Cs$_{2}$MgPbP$_{2}$ (space group P-4m2) | DFT (r2SCAN) | volume: 32.8 Å³ per atom
FePt$_{4}$Pd$_{4}$ (space group I4/mmm) | DFT (r2SCAN) | volume: 14.9 Å³ per atom
Sc$_{2}$Ni$_{3}$Si (space group P6$_{3}$/mmc) | DFT (PBEsol) | volume: 13.4 Å³ per atom
LaZnPS (space group R-3m) | DFT (r2SCAN) | volume: 23.3 Å³ per atom